Relaxed structures from a DFT study of these cases:
- an O vacancy with added 2 H near the interface of amorphous HfO2 on amorphous SiO2 (model 2)
- an O vacancy near the interface of amorphous HfO2 on amorphous SiO2 (model 2)

They can include metastable forms and reference structures, such as a clean host or a free molecule. Learned potentials proposed many of the starting structures, and made any amorphous part.

A periodic cell (H2Hf40O149Si35, charge +2), relaxed in r2SCAN:
226
Lattice="11 0 0 0 11 0 0 0 24.807" pbc="T T T"
O 2.446 6.014 0.021
O 4.919 9.519 0.129
Hf 7.684 1.808 0.161
O 7.316 8.229 0.343
O 2.368 9.913 0.315
Hf 1.387 0.754 0.606
O 0.624 7.721 0.734
O 8.689 3.344 1.029
Hf 8.913 9.293 0.963
Hf 6.718 4.542 1.265
O 5.372 6.21 1.307
Hf 10.533 4.19 1.443
O 8.155 0.065 1.486
Hf 4.5 1.877 1.542
O 4.58 3.865 1.515
Hf 5.359 8.203 1.474
O 0.268 2.208 1.6
Hf 3.394 5.565 1.662
O 6.534 2.182 1.886
O 3.42 7.871 1.963
O 1.555 4.506 2.126
O 0.585 10.608 2.131
Hf 1.564 8.718 2.161
O 2.701 1.228 2.533
O 9.558 8.443 2.564
O 5.027 0.326 2.814
O 7.372 5.185 2.946
O 6.422 9.134 2.863
O 10.224 5.452 2.99
Hf 7.005 0.288 3.154
Hf 0.707 1.387 3.485
O 1.018 7.287 3.569
O 3.167 5.737 3.665
Hf 1.183 5.127 4.003
Hf 9.992 7.255 4.055
O 2.219 9.648 4.128
Hf 3.583 0.189 4.275
O 0.107 3.199 4.304
O 7.329 1.607 4.509
O 5.563 6.846 4.591
O 10.236 0.751 4.683
O 7.912 10.058 4.742
Hf 7.149 5.404 4.875
Hf 6.427 8.642 4.87
O 1.993 1.324 5.05
O 4.445 1.808 5.133
O 5.484 4.295 5.162
O 8.148 7.238 5.205
O 4.932 9.962 5.219
O 10.649 8.796 5.295
O 8.15 3.775 5.375
Hf 4.065 5.8 5.464
O 10.917 5.908 5.519
O 2.414 4.396 5.601
Hf 9.625 2.571 5.686
Hf 6.248 2.472 5.934
Hf 1.614 8.883 5.917
Hf 9.434 10.359 6.024
O 2.948 7.378 6.188
Hf 2.973 2.659 6.326
O 2.824 10.294 6.816
O 8.897 1.093 6.873
O 6.141 8.517 6.875
O 5.983 0.727 7.022
O 6.948 5.601 7.145
O 10.221 3.694 7.336
O 4.624 3.118 7.355
Hf 4.835 10.046 7.44
O 0.345 10.105 7.419
Hf 0.059 5.659 7.476
O 4.405 5.71 7.577
Hf 7.64 7.386 7.647
O 8.825 9.231 7.639
O 1.788 2.091 7.819
O 7.277 3.015 7.761
O 1.047 7.55 7.819
O 9.569 6.862 8.05
O 1.801 4.969 8.286
Hf 2.962 6.789 8.382
Hf 5.76 4.337 8.523
Hf 1.819 0.098 8.604
Hf 7.087 1.066 8.726
Hf 10.483 8.685 8.733
O 3.886 8.569 8.82
O 6.257 10.181 8.906
O 3.72 0.429 9.026
Hf 9.008 3.692 9.059
O 8.887 1.738 9.4
Hf 1.285 3.291 9.498
O 10.598 4.965 9.522
O 7.005 7.598 9.476
O 5.829 2.263 9.697
O 7.538 4.817 9.755
O 0.716 1.3 9.862
O 1.589 9.504 10.035
O 10.097 10.067 10.248
O 3.168 3.251 10.268
O 5.11 5.232 10.27
O 2.773 6.692 10.443
O 10.601 7.553 10.525
Hf 6.415 9.243 10.659
O 7.592 0.091 10.754
Hf 4.346 1.373 10.836
Hf 9.997 1.014 10.893
Hf 3.398 8.676 10.884
Hf 6.777 6.237 11.101
O 4.659 10.255 11.114
O 5.167 7.761 11.286
O 1.323 4.428 11.433
Hf 10.639 5.76 11.427
Hf 3.515 4.905 11.527
O 7.755 8.02 11.8
Hf 0.221 9.1 11.817
O 2.727 1.315 11.984
O 8.749 5.571 12.035
H 1.22 3.773 12.155
Si 7.151 0.545 12.256
O 5.796 1.331 12.3
O 0.328 0.286 12.377
O 8.544 1.404 12.647
O 4.609 3.719 12.746
H 8.468 4.892 12.679
O 2.173 9.159 12.671
O 0.524 7.116 12.795
O 6.101 5.765 12.884
O 9.672 9.303 13.02
O 7.084 10.085 12.981
Si 1.589 1.091 13.061
Si 8.155 8.829 13.148
O 2.731 5.732 13.251
O 7.346 3.582 13.398
O 1.031 2.534 13.61
Si 5.858 4.333 13.562
O 0.146 4.921 13.732
Si 1.327 6.146 13.871
Si 8.204 2.354 13.981
O 2.165 0.244 14.309
Si 2.324 9.64 14.258
Si 0.095 3.484 14.537
O 7.857 8.058 14.506
O 9.598 2.865 14.585
O 3.766 9.108 14.696
O 7.268 1.323 14.796
O 5.734 4.438 15.173
O 1.109 9.125 15.2
O 1.395 6.626 15.414
O 8.113 5.694 15.57
O 6.03 10.092 15.639
Si 8.467 7.277 15.778
Si 6.229 0.663 15.875
O 4.742 1.334 15.924
O 10.034 7.572 15.854
O 0.665 3.809 15.989
Si 4.765 9.121 15.958
Si 0.591 7.876 16.105
Si 6.916 4.796 16.231
O 5.301 7.634 16.23
O 7.574 3.434 16.803
O 2.651 2.544 16.966
O 7.736 7.755 17.146
O 6.895 0.961 17.321
Si 4.095 1.941 17.308
O 3.953 9.588 17.263
Si 1.35 3.388 17.394
O 6.284 5.587 17.482
Si 6.241 7.191 17.478
O 0.812 8.129 17.687
Si 6.788 2.49 17.869
O 5.227 2.954 17.887
O 0.173 2.616 18.217
O 1.867 4.589 18.371
O 3.893 0.858 18.489
Si 3.596 10.295 18.67
O 5.663 7.72 18.845
Si 0.788 9.067 19.035
O 2.052 10.048 18.979
O 10.503 10.062 19.102
O 7.449 2.53 19.306
O 9.602 4.412 19.48
Si 10.595 3.119 19.655
O 4.458 9.729 19.914
Si 2.044 4.528 20.001
O 8.177 0.034 20.098
Si 5.234 8.363 20.24
Si 8.167 1.612 20.413
O 9.744 2.002 20.43
O 3.505 3.991 20.43
O 7.846 6.337 20.392
O 0.805 8.225 20.421
Si 9.496 10.118 20.368
O 0.89 3.515 20.546
O 9.055 8.597 20.565
Si 9.047 5.289 20.73
O 1.839 5.953 20.69
O 4.379 7.284 21.076
O 6.549 8.632 21.127
O 10.278 6.165 21.242
Si 7.891 7.744 21.215
Si 0.7 6.894 21.342
O 5.912 4.217 21.58
O 10.197 10.606 21.738
O 7.364 1.988 21.765
Si 4.324 4.049 21.819
O 8.505 4.334 21.927
Si 7.168 3.514 22.315
O 4.125 2.586 22.533
O 3.855 5.348 22.695
Si 4.295 6.926 22.652
O 8.199 7.447 22.784
O 0.919 7.111 22.927
O 3.733 10.884 23.038
O 3.416 8.162 23.283
Si 10.143 10.994 23.291
O 5.71 7 23.45
Si 4.155 1.363 23.561
O 0.489 0.776 23.709
O 8.886 0.924 23.717
O 6.899 3.369 23.909
Si 7.233 7.028 23.997
Si 3.575 9.584 24.049
O 10.011 9.664 24.232
O 5.476 1.283 24.544
Si 0.953 6.542 24.457
O 10.913 5.304 24.703
O 3.09 1.744 24.779
O 7.671 5.722 24.784

A periodic cell (H2Hf40O149Si35, charge +2), relaxed in r2SCAN:
226
Lattice="11 0 0 0 11 0 0 0 24.807" pbc="T T T"
O 3.126 1.688 0.025
O 2.487 5.81 0.04
Hf 7.705 1.782 0.279
O 2.391 9.884 0.447
O 7.238 8.095 0.484
O 4.911 9.41 0.456
Hf 1.4 0.749 0.644
O 0.777 7.618 0.702
O 8.701 3.342 1.034
Hf 6.634 4.539 1.07
O 5.322 6.186 1.225
Hf 8.657 9.316 1.231
O 4.545 3.851 1.513
Hf 10.516 4.193 1.471
Hf 4.503 1.872 1.635
O 0.289 2.224 1.605
O 8.25 0.24 1.696
Hf 3.358 5.55 1.749
Hf 5.382 8.082 1.831
O 6.53 2.215 2.023
O 3.353 7.733 2.04
Hf 1.507 8.708 2.132
O 1.533 4.51 2.215
O 0.626 10.688 2.212
O 9.975 8.591 2.43
O 2.717 1.268 2.606
O 7.381 5.196 2.701
O 5.075 0.345 2.948
O 10.227 5.565 2.946
O 6.782 9.291 2.861
Hf 7.052 0.431 3.308
Hf 0.624 1.384 3.495
O 1.152 7.297 3.658
O 3.184 5.522 3.902
O 5.369 7.274 3.947
Hf 1.117 5.197 4.045
Hf 10.071 7.376 3.972
O 2.243 9.711 4.149
O 10.814 3.187 4.233
Hf 3.572 0.255 4.332
Hf 7.221 5.568 4.559
O 7.51 1.831 4.715
O 8.189 7.39 4.664
O 10.186 0.752 4.816
O 7.88 10.216 4.93
Hf 6.475 8.697 4.999
O 1.908 1.401 5.057
O 4.368 1.999 5.069
O 5.513 4.525 5.057
O 10.675 8.928 5.243
O 4.911 10.02 5.288
Hf 4.339 6.187 5.42
O 8.129 4.134 5.455
O 10.775 6.058 5.469
Hf 9.378 2.579 5.598
Hf 6.093 2.735 5.932
O 1.753 4.443 5.888
Hf 1.62 8.956 5.888
Hf 9.461 10.36 6.149
O 6.328 6.761 6.154
O 3.021 7.524 6.22
Hf 2.775 2.788 6.26
O 2.763 10.413 6.848
O 5.956 0.951 7.039
O 6.384 9.022 7.054
O 8.869 1.064 7.173
O 10.02 3.725 7.228
Hf 0.214 5.408 7.249
O 4.458 3.223 7.252
O 8.972 8.84 7.535
O 0.303 10.036 7.491
Hf 4.816 10.252 7.517
O 4.383 5.753 7.593
O 7.148 3.291 7.742
O 0.986 7.41 7.729
O 1.82 2.128 7.842
Hf 7.469 7.428 7.775
O 9.412 6.314 8.053
O 1.866 4.977 8.403
Hf 2.962 6.852 8.369
Hf 1.695 0.134 8.613
Hf 7.248 1.21 8.619
Hf 8.726 4.403 8.75
Hf 10.526 8.428 8.749
Hf 5.303 4.177 8.8
O 7.011 5.599 8.834
O 3.936 8.636 8.767
O 3.592 0.523 9.067
O 5.988 10.662 9.158
O 7.103 8.169 9.527
Hf 1.486 3.336 9.567
O 10.658 4.448 9.616
O 0.403 1.462 9.728
O 5.885 2.401 9.685
O 8.64 2.556 9.904
O 3.529 3.451 9.992
O 1.642 9.49 9.981
O 8.084 0.109 10.221
O 10.201 9.818 10.235
O 5.111 5.409 10.434
O 2.893 6.772 10.436
O 10.727 7.273 10.457
H 7.932 2.62 10.571
Hf 9.91 0.721 10.843
Hf 4.422 1.388 10.751
Hf 3.461 8.749 10.822
O 8.576 5.346 10.884
Hf 6.686 6.607 10.918
Hf 6.528 9.731 10.861
O 1.494 4.439 11.324
O 5.296 8.047 11.301
O 4.53 10.389 11.277
H 8.222 4.693 11.528
Hf 10.735 5.399 11.483
Hf 3.49 4.99 11.622
O 2.623 1.659 11.692
O 7.874 8.107 11.83
Hf 0.293 8.862 11.767
O 6.125 1.161 11.935
O 0.424 0.242 12.2
O 8.769 1.426 12.59
O 2.196 8.969 12.612
O 4.81 3.841 12.667
O 7.526 3.556 12.765
O 6.475 5.881 12.753
O 0.451 6.985 12.779
Si 1.651 1.121 12.872
Si 9.119 3.116 12.912
O 7.379 10.209 12.889
Si 7.238 0.851 13.008
O 9.86 9.275 13.051
Si 8.326 8.852 13.172
Si 6.19 4.405 13.31
O 2.839 5.916 13.29
O 1.086 2.342 13.77
O 0.416 4.855 13.756
O 2.474 0.19 13.908
Si 1.389 6.193 13.895
Si 2.405 9.605 14.138
O 6.906 1.212 14.519
O 9.663 3.078 14.461
O 7.944 8.133 14.537
Si 0.244 3.444 14.583
O 3.78 8.985 14.651
O 6.247 4.323 14.915
O 1.18 9.281 15.157
O 1.377 6.765 15.404
O 8.403 5.756 15.612
O 5.989 9.967 15.636
Si 6.129 0.559 15.786
Si 8.543 7.371 15.841
O 4.636 1.175 15.936
O 10.064 7.84 15.965
Si 4.712 9.02 15.964
O 0.732 3.776 16.06
Si 7.23 4.738 16.133
Si 0.647 8.055 16.109
O 5.222 7.535 16.261
O 7.801 3.409 16.84
O 6.977 0.934 17.103
O 2.674 2.446 17.05
O 7.672 7.752 17.156
O 3.864 9.546 17.229
Si 4.139 1.867 17.33
O 6.38 5.476 17.288
Si 6.216 7.058 17.45
Si 1.38 3.301 17.462
O 5.331 2.888 17.747
O 0.935 8.266 17.684
Si 6.9 2.424 17.756
O 0.191 2.528 18.261
O 1.91 4.484 18.445
O 4.021 0.802 18.538
Si 3.654 10.247 18.677
O 5.599 7.403 18.869
Si 0.866 9.082 19.109
O 2.134 10.064 19.131
O 7.467 2.351 19.237
O 10.582 10.068 19.239
O 9.636 4.307 19.564
Si 10.614 3.001 19.71
O 4.597 9.618 19.811
Si 2.074 4.399 20.07
O 8.175 10.914 20.139
Si 5.24 8.208 20.211
Si 8.163 1.5 20.403
O 0.86 8.129 20.422
Si 9.492 10.008 20.436
O 9.748 1.874 20.455
O 3.53 3.861 20.514
O 7.878 6.205 20.5
O 9.072 8.466 20.475
O 0.916 3.382 20.604
O 1.867 5.835 20.721
Si 9.098 5.183 20.82
O 4.277 7.308 21.136
O 6.568 8.492 21.059
Si 7.928 7.659 21.23
O 10.318 6.091 21.309
Si 0.752 6.806 21.354
O 5.954 4.152 21.611
O 7.359 1.917 21.743
Si 4.374 3.969 21.886
O 10.069 10.397 21.895
O 8.568 4.216 22.013
Si 7.199 3.424 22.342
O 4.217 2.499 22.622
O 3.909 5.292 22.727
Si 4.305 6.89 22.701
O 8.235 7.547 22.826
O 1.023 7.018 22.93
O 3.864 10.765 23.212
O 5.775 6.983 23.345
Si 10.001 10.853 23.429
O 3.471 8.082 23.471
Si 4.234 1.281 23.663
O 0.405 0.543 23.827
O 8.825 0.915 23.768
O 6.88 3.286 23.937
Si 7.239 7.054 23.997
Si 3.657 9.489 24.259
Si 1.035 6.421 24.446
O 9.692 9.617 24.451
O 7.665 5.67 24.646
O 5.526 1.226 24.688
O 10.938 5.233 24.7

A periodic cell (H2Hf40O149Si35, charge +2), relaxed in r2SCAN:
226
Lattice="11 0 0 0 11 0 0 0 24.807" pbc="T T T"
O 3.136 1.674 0.005
Hf 7.713 1.771 0.284
O 4.948 9.402 0.433
O 2.414 9.886 0.432
O 7.249 8.084 0.466
Hf 1.417 0.738 0.657
O 0.752 7.633 0.709
O 8.714 3.338 1.037
Hf 6.677 4.535 1.069
O 5.351 6.183 1.167
Hf 8.661 9.29 1.235
O 4.581 3.84 1.436
Hf 10.535 4.194 1.454
Hf 4.53 1.861 1.607
O 0.29 2.214 1.639
Hf 3.397 5.542 1.616
O 8.247 0.215 1.696
Hf 5.405 8.066 1.818
O 6.543 2.21 2.018
O 3.377 7.758 1.961
Hf 1.55 8.696 2.127
O 1.566 4.492 2.153
O 0.659 10.663 2.227
O 9.91 8.538 2.484
O 2.746 1.263 2.581
O 7.398 5.234 2.704
O 5.101 0.298 2.889
O 6.803 9.24 2.869
O 10.265 5.501 2.973
Hf 7.067 0.388 3.316
Hf 0.662 1.38 3.517
O 1.153 7.282 3.636
O 3.259 5.675 3.663
O 5.411 7.2 3.942
Hf 1.255 5.185 3.994
Hf 10.088 7.312 3.994
O 2.284 9.652 4.146
Hf 3.611 0.201 4.278
O 10.992 3.19 4.381
Hf 7.182 5.545 4.575
O 7.559 1.797 4.694
O 10.192 0.754 4.786
O 8.228 7.319 4.803
O 7.862 10.171 4.934
O 1.983 1.314 5.043
O 5.499 4.445 5.042
Hf 6.451 8.633 5.011
O 4.46 1.907 5.054
O 10.68 8.882 5.275
O 4.928 9.999 5.279
Hf 4.24 6.03 5.389
O 8.123 4.091 5.452
O 10.931 5.971 5.482
Hf 9.433 2.584 5.637
O 2.408 4.536 5.633
Hf 6.17 2.679 5.939
Hf 1.633 8.935 5.893
Hf 9.449 10.366 6.126
Hf 2.9 2.739 6.192
O 6.261 6.691 6.185
O 3.003 7.466 6.223
O 2.765 10.351 6.886
O 6.027 0.917 7.057
O 8.897 1.092 7.127
O 6.327 8.973 7.068
O 4.518 3.14 7.269
O 10.022 3.783 7.283
Hf 0.044 5.588 7.353
O 8.897 8.905 7.55
O 0.267 10.088 7.49
Hf 4.83 10.266 7.521
O 4.363 5.7 7.652
O 1.793 2.159 7.753
O 7.15 3.289 7.762
Hf 7.43 7.393 7.777
O 0.952 7.502 7.779
O 9.364 6.427 8.109
O 1.782 4.995 8.223
Hf 2.947 6.851 8.338
Hf 1.674 0.144 8.621
Hf 7.265 1.257 8.709
Hf 5.323 4.182 8.787
Hf 10.454 8.543 8.751
O 3.921 8.596 8.811
Hf 8.722 4.251 8.861
O 7.035 5.556 8.898
O 3.575 0.552 9.028
O 5.959 10.689 9.194
Hf 1.467 3.355 9.385
O 7.039 8.146 9.53
O 10.709 4.597 9.649
O 0.492 1.516 9.741
O 5.838 2.406 9.705
O 8.802 2.461 9.732
O 3.426 3.523 9.969
O 1.654 9.534 10.015
O 10.217 9.955 10.203
O 8.045 0.09 10.283
O 2.812 6.691 10.427
O 5.116 5.384 10.46
O 10.641 7.377 10.479
Hf 4.415 1.324 10.733
Hf 9.823 0.898 10.792
Hf 3.425 8.689 10.846
Hf 6.68 6.593 10.936
Hf 6.492 9.7 10.86
O 8.575 5.329 10.985
O 5.264 8.001 11.342
O 4.487 10.336 11.252
O 1.408 4.253 11.457
Hf 10.636 5.544 11.458
H 8.196 4.659 11.613
Hf 3.524 4.959 11.61
O 2.695 1.632 11.751
O 7.884 8.097 11.819
Hf 0.257 9.012 11.765
O 6.048 1.131 11.975
O 0.38 0.339 12.193
H 1.327 3.622 12.215
O 8.701 1.372 12.62
O 2.154 9.058 12.642
O 4.809 3.863 12.696
O 0.449 7.069 12.748
O 7.538 3.584 12.797
O 6.47 5.891 12.785
Si 1.633 1.156 12.867
Si 9.095 3.036 12.895
O 7.289 10.164 12.912
Si 7.176 0.808 13.022
O 9.815 9.336 13.061
Si 8.298 8.852 13.171
Si 6.198 4.413 13.339
O 2.767 5.876 13.254
O 1.13 2.545 13.6
O 0.295 4.95 13.756
Si 1.344 6.249 13.872
O 2.34 0.267 14.011
Si 2.344 9.668 14.18
O 9.672 3.027 14.448
O 6.874 1.2 14.533
O 7.939 8.101 14.524
Si 0.211 3.507 14.555
O 3.731 9.06 14.676
O 6.229 4.314 14.942
O 1.123 9.312 15.189
O 1.371 6.803 15.384
O 8.389 5.742 15.633
O 5.974 9.96 15.661
Si 6.11 0.552 15.807
Si 8.521 7.359 15.844
O 4.614 1.163 15.958
O 0.757 3.794 16.018
O 10.042 7.822 15.986
Si 4.679 9.035 15.979
Si 0.62 8.067 16.122
Si 7.21 4.735 16.159
O 5.174 7.537 16.247
O 7.788 3.413 16.87
O 6.962 0.934 17.119
O 2.665 2.46 17.054
O 7.633 7.759 17.139
Si 4.123 1.872 17.345
O 6.348 5.486 17.296
O 3.855 9.553 17.26
Si 1.375 3.328 17.446
Si 6.176 7.07 17.436
O 0.924 8.268 17.691
Si 6.883 2.423 17.775
O 5.316 2.894 17.753
O 0.17 2.561 18.221
O 1.897 4.511 18.433
O 4.004 0.817 18.561
Si 3.638 10.262 18.702
O 5.568 7.438 18.851
Si 0.853 9.095 19.11
O 2.113 10.085 19.136
O 10.568 10.076 19.238
O 7.437 2.344 19.258
O 9.609 4.306 19.54
Si 10.598 3.01 19.681
O 4.571 9.632 19.843
Si 2.064 4.412 20.063
Si 5.227 8.217 20.212
O 8.168 10.908 20.151
Si 8.161 1.494 20.409
O 9.747 1.871 20.423
O 0.854 8.133 20.411
Si 9.488 10.007 20.444
O 3.52 3.865 20.501
O 7.861 6.207 20.485
O 9.069 8.464 20.467
O 0.902 3.388 20.574
O 1.858 5.837 20.742
Si 9.081 5.183 20.802
O 6.563 8.497 21.047
O 4.278 7.293 21.124
Si 7.921 7.66 21.219
O 10.307 6.087 21.276
Si 0.731 6.817 21.345
O 5.958 4.128 21.597
O 7.378 1.907 21.761
Si 4.376 3.956 21.869
O 10.073 10.39 21.902
O 8.566 4.217 21.999
Si 7.205 3.418 22.343
O 4.217 2.483 22.597
O 3.924 5.278 22.717
Si 4.315 6.877 22.69
O 8.242 7.545 22.81
O 0.96 7.075 22.919
O 3.884 10.751 23.193
O 5.793 6.964 23.318
Si 10.013 10.837 23.443
O 3.487 8.074 23.459
Si 4.242 1.268 23.642
O 0.411 0.539 23.842
O 8.834 0.894 23.781
O 6.897 3.283 23.938
Si 7.252 7.042 23.982
Si 3.683 9.48 24.25
Si 0.99 6.458 24.425
O 9.715 9.598 24.464
O 7.694 5.662 24.63
O 5.541 1.219 24.663
O 10.904 5.261 24.687
O 2.449 5.837 24.761

A periodic cell (H2Hf40O149Si35, charge +2), relaxed in r2SCAN:
226
Lattice="11 0 0 0 11 0 0 0 24.807" pbc="T T T"
O 3.142 1.669 0.008
Hf 7.721 1.77 0.27
O 4.959 9.417 0.44
O 2.423 9.886 0.434
O 7.248 8.083 0.456
Hf 1.42 0.736 0.651
O 0.764 7.624 0.704
O 8.734 3.331 1.02
Hf 6.693 4.53 1.066
O 5.37 6.176 1.161
Hf 8.664 9.289 1.221
O 4.595 3.837 1.428
Hf 10.553 4.184 1.435
Hf 4.545 1.859 1.602
O 0.307 2.21 1.64
Hf 3.414 5.538 1.6
O 8.261 0.216 1.684
Hf 5.421 8.061 1.807
O 3.39 7.751 1.942
O 6.559 2.216 2.008
O 1.586 4.487 2.139
Hf 1.57 8.696 2.109
O 0.673 10.661 2.226
O 9.919 8.529 2.461
O 2.766 1.265 2.594
O 7.428 5.213 2.705
O 6.826 9.233 2.849
O 5.126 0.304 2.887
O 10.294 5.494 2.953
Hf 7.091 0.391 3.312
Hf 0.69 1.375 3.522
O 3.28 5.675 3.646
O 1.18 7.295 3.653
O 5.435 7.186 3.915
Hf 1.282 5.172 3.98
Hf 10.108 7.3 3.962
O 2.32 9.649 4.114
Hf 3.645 0.197 4.279
O 0.029 3.184 4.385
Hf 7.221 5.515 4.578
O 7.574 1.79 4.697
O 10.226 0.749 4.798
O 8.26 7.299 4.798
O 7.902 10.158 4.902
O 5.531 4.42 5.026
Hf 6.497 8.606 4.973
O 2.004 1.289 5.061
O 4.477 1.898 5.071
O 10.693 8.868 5.249
O 4.981 9.985 5.254
Hf 4.278 6.007 5.367
O 8.153 4.072 5.481
O 10.949 5.956 5.453
O 2.452 4.505 5.597
Hf 9.478 2.576 5.668
Hf 1.646 8.897 5.824
Hf 6.205 2.67 5.953
Hf 9.467 10.348 6.117
Hf 2.918 2.722 6.198
O 6.28 6.67 6.156
O 3.031 7.448 6.184
O 2.832 10.314 6.84
O 6.061 0.908 7.048
O 6.415 8.949 7.021
O 8.912 1.061 7.127
O 4.528 3.122 7.282
O 10.094 3.746 7.29
Hf 0.046 5.586 7.323
O 0.321 10.132 7.429
Hf 4.921 10.231 7.478
O 4.393 5.688 7.644
O 8.981 8.882 7.577
O 1.765 2.14 7.776
O 7.172 3.255 7.791
Hf 7.479 7.35 7.759
O 0.969 7.507 7.752
O 9.329 6.321 8.03
O 1.836 5.008 8.146
Hf 2.985 6.87 8.291
Hf 1.828 0.109 8.496
Hf 7.293 1.237 8.708
Hf 5.351 4.163 8.797
O 7.016 5.52 8.844
O 3.951 8.612 8.776
Hf 10.564 8.655 8.773
Hf 8.747 4.295 8.914
O 3.67 0.559 9.009
O 6.082 10.579 9.112
Hf 1.532 3.462 9.344
O 7.09 8.058 9.525
O 10.771 4.638 9.605
O 5.858 2.357 9.726
O 8.909 2.402 9.685
O 0.672 1.505 9.932
O 1.652 9.562 9.935
O 3.441 3.524 9.987
O 10.213 10.043 10.228
O 7.977 0.127 10.4
O 2.83 6.708 10.366
O 5.158 5.338 10.481
O 10.686 7.458 10.451
H 1.257 1.316 10.711
Hf 4.426 1.341 10.793
O 8.647 5.394 10.812
Hf 3.451 8.681 10.821
Hf 6.509 9.59 10.813
Hf 9.711 0.936 10.903
Hf 6.79 6.474 10.953
O 4.548 10.334 11.187
O 5.258 7.944 11.29
O 1.414 4.275 11.428
Hf 10.527 5.593 11.397
Hf 3.515 5.026 11.619
O 2.623 1.56 11.76
O 7.87 8.091 11.833
Hf 0.217 9.056 11.801
O 5.895 1.26 12.158
H 1.324 3.662 12.191
O 0.363 0.363 12.271
O 2.149 9.085 12.618
O 8.621 1.369 12.664
O 4.721 3.94 12.765
O 6.489 5.881 12.812
O 0.329 7.123 12.774
Si 8.984 3.088 12.899
O 7.186 10.168 12.884
Si 1.619 1.154 12.976
O 7.402 3.475 12.982
O 9.74 9.415 13.047
Si 7.093 0.821 13.083
O 2.703 5.994 13.198
Si 8.235 8.887 13.179
Si 6.143 4.43 13.404
O 1.146 2.551 13.674
O 0.28 4.953 13.721
Si 1.271 6.285 13.843
O 2.365 0.247 14.07
Si 2.337 9.639 14.183
O 9.647 3.055 14.428
O 7.901 8.131 14.534
O 6.905 1.106 14.635
Si 0.177 3.536 14.557
O 3.703 9.003 14.7
O 6.097 4.418 15.016
O 1.08 9.294 15.151
O 1.316 6.794 15.375
O 8.329 5.752 15.649
O 5.931 9.907 15.736
Si 8.473 7.369 15.849
Si 6.083 0.497 15.879
O 4.591 1.134 15.973
O 0.704 3.841 16.026
O 9.997 7.828 15.987
Si 4.631 8.984 16.022
Si 0.576 8.062 16.109
Si 7.15 4.747 16.195
O 5.126 7.487 16.299
O 7.716 3.385 16.842
O 2.624 2.467 17.01
O 7.596 7.779 17.148
O 6.898 0.902 17.209
Si 4.074 1.869 17.336
O 3.793 9.523 17.286
Si 1.346 3.345 17.43
O 6.368 5.485 17.4
Si 6.16 7.068 17.483
O 0.897 8.282 17.673
Si 6.827 2.421 17.793
O 5.26 2.891 17.764
O 0.147 2.573 18.214
O 1.89 4.51 18.427
O 3.929 0.821 18.555
Si 3.594 10.262 18.717
O 5.557 7.472 18.887
Si 0.815 9.094 19.1
O 2.075 10.078 19.165
O 10.531 10.08 19.218
O 7.402 2.385 19.274
O 9.592 4.326 19.534
Si 10.576 3.025 19.672
O 4.547 9.663 19.862
Si 2.048 4.412 20.055
O 8.142 10.928 20.144
Si 5.205 8.252 20.24
Si 8.135 1.514 20.405
O 9.721 1.888 20.413
O 0.809 8.127 20.396
Si 9.46 10.022 20.43
O 3.501 3.862 20.5
O 7.839 6.222 20.489
O 9.035 8.482 20.459
O 0.88 3.396 20.568
O 1.842 5.841 20.728
Si 9.059 5.197 20.798
O 4.255 7.317 21.141
O 6.54 8.521 21.084
Si 7.898 7.676 21.223
O 10.288 6.09 21.288
Si 0.714 6.816 21.337
O 5.943 4.131 21.596
O 7.363 1.911 21.769
Si 4.361 3.955 21.864
O 10.065 10.401 21.883
O 8.547 4.225 21.993
Si 7.19 3.425 22.343
O 4.207 2.483 22.596
O 3.909 5.278 22.708
Si 4.31 6.874 22.697
O 8.239 7.55 22.809
O 0.966 7.078 22.909
O 3.888 10.749 23.192
O 5.795 6.937 23.316
Si 10.017 10.836 23.427
O 3.498 8.069 23.483
Si 4.245 1.267 23.639
O 0.42 0.528 23.835
O 8.846 0.899 23.77
O 6.893 3.292 23.941
Si 7.255 7.033 23.978
Si 3.696 9.483 24.255
Si 1.002 6.454 24.412
O 9.715 9.597 24.446
O 7.715 5.663 24.634
O 5.547 1.22 24.654
O 10.92 5.253 24.67
O 2.459 5.833 24.748
